Computed values

According to r2SCAN, a Pb contact on InGaAs<sub>2</sub> (110) has an interfacial energy γ of 0.509 J/m².
At the r2SCAN level, DyScRu4Si2C2 (space group Amm2) shows a ΔH<sub>f</sub> of -0.6 eV/atom.
According to r2SCAN+rVV10 with HSE06 band edges, a cubic CoO (100)/rhombohedral CuCrO<sub>2</sub> (1-102) junction has an E<sub>v</sub>(CoO) - E<sub>v</sub>(CuCrO<sub>2</sub>) of -0.0891 eV and an E<sub>c</sub>(CoO) - E<sub>c</sub>(CuCrO<sub>2</sub>) of 0.264 eV.
At the r2SCAN+rVV10 level, cubic TiN (100) on top of hexagonal Ti<sub>3</sub>AlC<sub>2</sub> (0001) shows an ideal work of separation (W<sub>sep</sub>) of 2.91 J/m², a shortest film–substrate distance of 2.13 Å and a contact potential difference Φ(TiN) − Φ(Ti<sub>3</sub>AlC<sub>2</sub>) of -1.93 eV.
At the r2SCAN+rVV10 level, Im-3m Mo(111) on Fm-3m CdF2(111) (remark: this method failed a lab check: work of separation) shows an ideal work of separation (W<sub>sep</sub>) of 1.49 J/m².
At the r2SCAN level, ordered Hf<sub>1.5</sub>Zr<sub>1.5</sub>Os (space group P4/mmm, No. 123) shows a B<sub>0</sub> of 135 GPa.
According to r2SCAN+rVV10, tetragonal In (101) on top of cubic PbF<sub>2</sub> (110) (remark: this method failed a lab check: work of separation) has an ideal work of separation (W<sub>sep</sub>) of 0.373 J/m².
According to r2SCAN+rVV10 with HSE06 band edges, a tetragonal Ba<sub>2</sub>SnO<sub>4</sub> (001)/tetragonal CaO<sub>2</sub> (001) junction has an E<sub>v</sub>(Ba<sub>2</sub>SnO<sub>4</sub>) - E<sub>v</sub>(CaO<sub>2</sub>) of 1.05 eV and an E<sub>c</sub>(Ba<sub>2</sub>SnO<sub>4</sub>) - E<sub>c</sub>(CaO<sub>2</sub>) of 0.366 eV.
At the r2SCAN+rVV10 with HSE06 band edges level, I4/mmm In(101) on Fm-3m CaF2(111) (remark: this method failed a lab check: a barrier's change between two metals on one substrate) shows an n-SBH of 3.41 eV and a p-SBH of 6.08 eV.
According to HSE06+SOC, In0.375Ga0.625As0.875Sb0.125/Al0.125Ga0.875As0.625Sb0.375 on InP(001) has an E<sub>c</sub>(Al<sub>0.125</sub>Ga<sub>0.875</sub>As<sub>0.625</sub>Sb<sub>0.375</sub>) - E<sub>c</sub>(In<sub>0.375</sub>Ga<sub>0.625</sub>As<sub>0.875</sub>Sb<sub>0.125</sub>) of 0.424 eV, an E<sub>v</sub>(In<sub>0.375</sub>Ga<sub>0.625</sub>As<sub>0.875</sub>Sb<sub>0.125</sub>) - E<sub>v</sub>(Al<sub>0.125</sub>Ga<sub>0.875</sub>As<sub>0.625</sub>Sb<sub>0.375</sub>) of -0.117 eV, a theoretical band gap of In<sub>0.375</sub>Ga<sub>0.625</sub>As<sub>0.875</sub>Sb<sub>0.125</sub> of 0.502 eV and a theoretical band gap of Al<sub>0.125</sub>Ga<sub>0.875</sub>As<sub>0.625</sub>Sb<sub>0.375</sub> of 0.809 eV.
According to r2SCAN+rVV10, cubic CaF<sub>2</sub> (111) on top of cubic LiF (100) has an ideal work of separation (W<sub>sep</sub>) of 0.351 J/m², a shortest film–substrate distance of 1.95 Å and an interface dipole Δ of 0.167 eV.
At the r2SCAN+rVV10 level, Ge<sub>2</sub>Si<sub>2</sub>O<sub>7</sub> (space group C2/c, No. 15) (partner: Ag(001), face: (0 0 1)) shows a W<sub>ad</sub> on Ag(001) (r²SCAN+rVV10) of 1.82 J/m², a wetting ratio with the silver (001) surface calculated using r2SCAN with the rVV10 van der Waals correction of 0.71 and an excess energy per unit area of the interface with silver (001) at the r²SCAN+rVV10 level of 0.88 J/m².
According to r2SCAN+rVV10, cubic VIr<sub>3</sub> (100) on top of cubic TaIr<sub>3</sub> (100), coincidence cell 3 has an ideal work of separation (W<sub>sep</sub>) of 7.81 J/m², a shortest film–substrate distance of 2.68 Å and a contact potential difference Φ(VIr<sub>3</sub>) − Φ(TaIr<sub>3</sub>) of 0.119 eV.
According to r2SCAN, BeGeN<sub>2</sub> (space group P4<sub>1</sub>2<sub>1</sub>2, No. 92) has an average volume per atom of 10 A^3/atom.
At the r2SCAN level, a V contact on BeTe (001) shows an interfacial energy γ of 1.01 J/m².
According to r2SCAN+rVV10, tetragonal CuInS<sub>2</sub> (110) on top of tetragonal AlInP<sub>2</sub> (100) [zincblende (110)] has an ideal work of separation (W<sub>sep</sub>) of 1.73 J/m², a shortest film–substrate distance of 2.27 Å and an interface dipole Δ of -0.117 eV.
At the r2SCAN+rVV10 level, cubic ScAl<sub>3</sub> (111) on top of trigonal MgBr<sub>2</sub> (0001) shows a shortest film–substrate distance of 3.60 Å and an interface dipole Δ of 0.417 eV.
At the r2SCAN+rVV10 with HSE06 band edges level, a hexagonal GaN (11-20)/orthorhombic MgGeN<sub>2</sub> (010) junction shows an E<sub>v</sub>(GaN) - E<sub>v</sub>(MgGeN<sub>2</sub>) of 0.643 eV and an E<sub>c</sub>(GaN) - E<sub>c</sub>(MgGeN<sub>2</sub>) of -0.323 eV.
At the vdW-DF-cx level, Sc<sub>2</sub>Mg<sub>2</sub>N (scandium magnesium nitride) (space group R-3m, No. 166) (remark: the crystal is unstable) shows an exothermicity of the reaction with Mg(s) of 0.05 eV per Mg atom.
At the r2SCAN level, RhPtBe4 (space group F222) shows a mass per unit volume of 9.12 g/cm^3, a ΔE vs. competing phases of 18 meV/atom, a cohesion energy of 5.00 eV/atom and a density of states at the Fermi level of 0.22 per eV per atom.
At the r2SCAN level, Ga<sub>8</sub>Be<sub>3</sub>GeSi<sub>2</sub>B<sub>2</sub>As<sub>16</sub> (space group P1, No. 1) shows a total magnetic moment per atom of 0.0 μB/atom.
According to r2SCAN+rVV10, hexagonal LaGa<sub>2</sub> (0001) on top of orthorhombic AlGaN<sub>2</sub> (100) [wurtzite (11-20)] has a shortest film–substrate distance of 2.30 Å and an interface dipole Δ of -1.46 eV.
According to r2SCAN+rVV10, Pm-3n W(100) on Fm-3m MgS(100) has a shortest film–substrate distance of 2.46 Å and an interface dipole Δ of 1.45 eV.
According to r2SCAN+rVV10, hexagonal BeO (11-20) on top of cubic LiF (100) has an ideal work of separation (W<sub>sep</sub>) of 0.376 J/m², a shortest film–substrate distance of 1.66 Å and an interface dipole Δ of 1.00 eV.
At the r2SCAN level, the (01-12) surface of Nb<sub>2</sub>LuK<sub>2</sub>CsO<sub>8</sub> (space group P-3, No. 147) shows a specific surface energy of 0.5 J/m².
At the r2SCAN+rVV10 level, Fm-3m NdSb(100) on Fm-3m CdO(100) (remark: this method failed a lab check: work of separation) shows an ideal work of separation (W<sub>sep</sub>) of 1.31 J/m².
According to r2SCAN+rVV10 with HSE06 band edges, a cubic LiCl (100)/orthorhombic SrSnO<sub>3</sub> (010) junction has an E<sub>v</sub>(LiCl) - E<sub>v</sub>(SrSnO<sub>3</sub>) of -0.420 eV and an E<sub>c</sub>(LiCl) - E<sub>c</sub>(SrSnO<sub>3</sub>) of 3.90 eV.
At the r2SCAN+rVV10 with HSE06 band edges level, a bilayer with PtTeS on top of MoSeS shows an E<sub>c</sub>(PtTeS) - E<sub>c</sub>(MoSeS) of -0.838 eV.
According to r2SCAN, AlScYLaO<sub>6</sub> (space group P4<sub>2</sub>, No. 77) has a mass per unit volume of 5.60 g/cm^3, a ΔE vs. competing phases of 43 meV/atom and a cohesion energy of 6.97 eV/atom.
According to r2SCAN+rVV10 with HSE06 band edges, P-3m1 La2O2S(0001) on R-3m Ge4As2Te7(0001) has an E<sub>v</sub>(La<sub>2</sub>O<sub>2</sub>S) - E<sub>v</sub>(Ge<sub>4</sub>As<sub>2</sub>Te<sub>7</sub>) of -1.33 eV.
According to r2SCAN+rVV10, bilayer Au2S (remark: this method failed a lab check: work of separation) has a work of adhesion (W<sub>ad</sub>) of 0.360 J/m².
According to r2SCAN+rVV10, cubic CoAl (100) on top of cubic ScF<sub>3</sub> (100), coincidence cell 3 has a shortest film–substrate distance of 1.97 Å and an interface dipole Δ of -1.78 eV.